{"formula": "atomic H coadsorbed with acetylacetonate on Rh(211) (acac preadsorbed at 1.7 per nm²)", "case": "1.78 nm² cell, acac: acetylacetonate", "xc": "rev-vdW-DF2", "adsorbate net charge from Bader charge analysis [e]": -0.18, "adsorption-induced work function change [eV]": 0.03, "ω_max of the adsorbate (harmonic) [cm⁻¹]": 1303}